Computed values

Calculations on a two-dimensional (2D) nanosheet of InSb (space group P4/nmm) (4L) with PBE+D3(BJ) yield a cleaving energy of 0.87 J m-2.
Calculations on a neutral Nb vacancy in K2TaNbO6 (space group Fm-3m) (40-atom cell, chemical potentials of the pure elements) with rSCAN (remark: doubtful: it includes the strain energy of another functional's geometry) yield a formation energy E_f of 18.85 eV.
With LDA, we obtain for CoNi (space group P4/mmm) a magnetic moment per atom of 1.08 μB/atom. Measurements on CoNi (Fm-3m) find a saturation moment per atom of 1.2 μB (extrapolated to 0 K and infinite field, magnetic induction).
Calculations on the (111) surface of fluorite-type CoSi2 (space group Fm-3m) (18.4 Å film) with RPBE yield an electron work function of 5.01 eV. Experimentally, CoSi2 (Fm-3m) has a work function of 4.55 eV (polycrystal).